Computed values

Q: What does PET-OMAD-S (machine-learned potential) give for La$_{3}$Au$_{3}$SbAs$_{2}$H$_{3}$ in R3?
A: The enthalpy of formation is -0.81 eV per atom.

Task: estimate the DFT (PBEsol) result for WNb2Mo3 in P4/mmm.
Answer: enthalpy of formation -0.10 eV per atom

Q: What does RPA@r²SCAN give for MgGeN$_{2}$ (magnesium germanium nitride) in R3m?
A: The enthalpy of formation is -0.48 eV per atom.

Task: estimate the SOGGA result for Ba$_{3}$W$_{2}$O$_{9}$ in R$\bar{3}$m.
Answer: enthalpy of formation -2.73 eV per atom

Q: What does r²SCAN+SOC give for Ta$_{3}$W$_{5}$ in I$\bar{4}$m2?
A: The enthalpy of formation is -0.09 eV per atom.

Q: What does DFT (r2SCAN) give for CdHgSe2 in P4/mmm?
A: The enthalpy of formation is -0.38 eV per atom.

Q: What does DFT (PBEsol) give for ZrAg$_{2}$In in F$\bar{4}$3m?
A: The enthalpy of formation is -0.13 eV per atom.

Q: What does r²SCAN+rVV10 give for ScInAlN$_{3}$ in P3m1?
A: The enthalpy of formation is -1.18 eV per atom.

Task: estimate the hybrid DFT (HSE06) result for ZrAu$_{2}$Ga in Fm$\bar{3}$m.
Answer: enthalpy of formation -0.48 eV per atom

Task: estimate the DFT (LDA) result for Ta$_{3}$S$_{2}$ in I4/mmm.
Answer: enthalpy of formation -0.88 eV per atom

Q: What does PET-OMAD-S (machine-learned potential) give for ScTiSnN in P$\bar{3}$m1?
A: The enthalpy of formation is -1.34 eV per atom.

Q: What does AM05 give for YSc$_{2}$AlN$_{4}$ in Pmmm (remark: doubtful: it includes the strain energy of another functional's geometry)?
A: The enthalpy of formation is -1.59 eV per atom.

Task: estimate the rVV10 result for ReS5TeW2 in Cm.
Answer: enthalpy of formation -0.58 eV per atom

Q: What does MACE-MPA-0 (machine-learned potential) give for CuHgInTe$_{2}$S in P1?
A: The enthalpy of formation is -0.28 eV per atom.

Q: What does DFT (PBEsol) give for ordered K$_{2}$RbAu$_{2}$Br$_{0.5}$Cl$_{0.5}$ in I$\bar{4}$m2?
A: The enthalpy of formation is -0.69 eV per atom.

Task: estimate the r²SCAN-L result for Al3B3P4As2 in P3m1.
Answer: enthalpy of formation -0.25 eV per atom